DFT results

crystal; space group; system; method; minimum stable charge state [e]
wurtzite CdS; P6_3mc, no. 186; point defect As_Cd; r2SCAN+rVV10 with HSE06 band edges; 0.00